DFT results

Within DFT (PBEsol), a CaAgNiP$_2$(100) slab [No. 119] (4.0 Å thin film) is found to have an E$_{vac}$ − E$_F$ of 3.32 eV.
a Li$_2$AgP(0001) slab [No. 194] (19.0 Å thin film) was studied in DFT (PBEsol), where its E$_{vac}$ − E$_F$ equals 2.01 eV.